Computed values

Crystal, Case, Functional, Remark, Result
bare Ru(0001), "reaction [C6H17N2Si]* + Ru(PhEt)(Et-chd) → [C6H17N2Si]Ru(PhEt)* + Et-chd (Ru(PhEt)(Et-chd) = (1-ethyl-1,4-cyclohexadiene)(ethylbenzene)ruthenium) at a full inhibitor layer of bis(dimethylamino)dimethylsilane (bound by SiMe2(NMe2)2 → SiC6H17N2* + ½ H2; 1.9 per nm²), 1.57 nm² cell, gas at 10 Pa", transition-state theory on r²SCAN+rVV10, "not checked against measurements; from a constrained structure, not a true saddle; with estimated vibrations", "Ea(from adsorbed state, 250 °C) in the Arrhenius rate law 2.80 eV; log10 of the attempt frequency for reaction from the adsorbed state in s⁻¹ at 250 °C 15.0; log10 of the first-order rate constant for reaction of the adsorbed species, in s⁻¹, at 250 °C -12.0; log10 of the back-reaction rate constant in s⁻¹ at 250 °C 2.2; log10 of the reaction probability at 250 °C -24.7"
methylated amorphous SiO2 with 2.8 × 10¹⁴ Si-CH3/cm² and 1.4 × 10¹⁴ OH/cm² (SiOCH model), "reaction O-H* + CoCp(CO)2 → O-Co(CO)2* + CpH (CoCp(CO)2 = dicarbonyl(cyclopentadienyl)cobalt), 1.45 nm² surface unit cell, gas-phase pressure of 10 Pa", transition-state theory on ωB97M-V//r²SCAN+rVV10, r2SCAN+rVV10 missed its lab check on sticking probabilities; one patch of a glass that a learned potential made; the slab may have a lower form, "Ea(from adsorbed state, 250 °C) in the Arrhenius rate law 1.86 eV; log10 of the first-order rate constant for reaction of the adsorbed species, in s⁻¹, at 250 °C -5.3; log10 of the back-reaction rate constant in s⁻¹ at 250 °C 8.4; log10 of the reaction probability at 250 °C -16.2"
bare W(110), "reaction MoCp2H2 → C10H11Mo* + H* (by C-H scission; MoCp2H2 = bis(cyclopentadienyl)dihydridomolybdenum) at a full inhibitor layer of acetic acid (bound by AcOH → C2H3O2* + ½ H2; 7.4 per nm²), less one molecule per cell,, 1.48 nm² cell, gas at 10 Pa", transition-state theory on optB88-vdW//r²SCAN+rVV10, not checked against measurements; a higher saddle may lie on the way; with estimated vibrations, "Ea(from adsorbed state, 250 °C) in the Arrhenius rate law 3.25 eV; log10 of the first-order rate constant for reaction of the adsorbed species, in s⁻¹, at 250 °C -19.1; log10 of the reaction probability at 250 °C -31.8"
amorphous Si3N4 surface with 4.3 NH2 nm⁻² and 4.3 NH nm⁻², "reaction BuNH2 → C4H11N* (in which the surface's N-Si bond parts; BuNH2 = butylamine), 1.16 nm² surface unit cell, gas-phase pressure of 10 Pa", transition-state theory on ωB97M-V//r²SCAN+rVV10, r2SCAN+rVV10 missed its lab check on sticking probabilities; its edge-sharing tetrahedra may be unusually reactive; one patch of a glass that a learned potential made; the slab has a lower form, "Ea(from adsorbed state, 250 °C) in the Arrhenius rate law 1.01 eV; log10 of the first-order rate constant for reaction of the adsorbed species, in s⁻¹, at 250 °C 3.4; log₁₀ of the forward reaction rate per surface site (s⁻¹) at 250 °C, back reaction ignored -3.1"
OH-terminated amorphous Al2O3 (7.2 OH nm⁻²), "reaction O-H* + MoO2Cl2 → O-MoO2Cl* + HCl at a full inhibitor layer of butylamine (bound by BuNH2 + OH* → C4H10N* + H2O; 3.6 per nm²), less one molecule per cell,, 1.11 nm² surface unit cell, gas-phase pressure of 10 Pa", transition-state theory on ωB97M-V//r²SCAN+rVV10, not checked against measurements; an unconfirmed saddle; one patch of a glass that a learned potential made; the slab has a lower form; with estimated vibrations, "Ea(from adsorbed state, 400 °C) in the Arrhenius rate law 0.85 eV; log10 of the first-order rate constant for reaction of the adsorbed species, in s⁻¹, at 400 °C 6.8; log10 of the back-reaction rate constant in s⁻¹ at 400 °C 8.4; log10 of the reaction probability at 400 °C -1.3"
bare Cu(111), "reaction Hf(OtBu)4 → C16H35HfO4* + H* (by C-H scission; Hf(OtBu)4 = tetrakis(tert-butoxo)hafnium), 1.48 nm² cell, gas at 10 Pa", transition-state theory on optB88-vdW//r²SCAN+rVV10, r2SCAN+rVV10 missed its lab check on sticking probabilities, "Ea(from adsorbed state, 250 °C) in the Arrhenius rate law 1.28 eV; log10 of the first-order rate constant for reaction of the adsorbed species, in s⁻¹, at 250 °C 0.3; log10 of the back-reaction rate constant in s⁻¹ at 250 °C 7.9; log10 of the reaction probability at 250 °C -9.3"
clean (100)-oriented TiN surface, "reaction MoCl5 → MoCl4* + Cl* at a full inhibitor layer of acetylacetone (enol) (bound by Hacac → C5H7O2* + ½ H2; 3.4 per nm²), 1.78 nm² surface unit cell, gas-phase pressure of 10 Pa", transition-state theory on optB88-vdW//r²SCAN+rVV10, "not checked against measurements; each molecule is taken to wait as the bound ion; the adsorbed precursor is ionized, so this holds only at about one per cell; with estimated vibrations", "Ea(from adsorbed state, 400 °C) in the Arrhenius rate law 1.36 eV; log10 of the first-order rate constant for reaction of the adsorbed species, in s⁻¹, at 400 °C 0.6; log₁₀ of the forward reaction rate per surface site (s⁻¹) at 400 °C, back reaction ignored 0.6"
OH-terminated amorphous TiO2 (4.1 OH nm⁻²), "reaction [C4H10O3P]H* + HfCl4 → [C4H10O3P]HfCl3* + HCl at a full inhibitor layer of butylphosphonic acid (bound by BuPO3H2 + OH* → PC4H10O3* + H2O; 3.4 per nm²), less one molecule per cell,, 1.46 nm² surface unit cell, gas-phase pressure of 10 Pa", transition-state theory on optB88-vdW//r²SCAN+rVV10, not checked against measurements; an unconfirmed saddle; one patch of a glass that a learned potential made; the reference layer relaxed to a lower form; with estimated vibrations, "Ea(from adsorbed state, 250 °C) in the Arrhenius rate law 0.67 eV; log10 of the first-order rate constant for reaction of the adsorbed species, in s⁻¹, at 250 °C 6.7; log10 of the back-reaction rate constant in s⁻¹ at 250 °C 11.5; log10 of the reaction probability at 250 °C 0.0"